Calculated properties

## 2H-aluminum nitride, Vac_N–Ga_Al complex, charge -2, spin 1/2, about Cs symmetry, nucleus: Al with 3 N at 1.99 to 2.01 Å, with the most spin
r2SCAN on HSE06 geometries results
quadrupole coupling constant CQ(²⁷Al): 4.95 MHz
Voronoi atomic spin population ρ: 0.247 electrons

## α-Al2O3 (space group R-3c), C on O's site next to Mg on Al's site, charge 0, spin 1/2, about C1 symmetry, nucleus: Al with 5 O at 1.79 to 2.06 Å and 1 C at 2.00 Å, 2.0 Å from the atom with the most spin
hybrid DFT (HSE06) results
remark: the sign means little, as η is near 1
quadrupole coupling constant CQ(²⁷Al): -6.67 MHz
quadrupole asymmetry parameter: 0.90